Simulation summary

We ran r²SCAN on Mn_{Cu} in 3R-CuInO₂ (1 in 7) (remark: doubtful: the moment doesn't fit the electron count, so bands are partly filled on this k-mesh) and found that its net spin moment of the cell is 4.729 μB and its largest spin moment on one atom is 4.258 μB.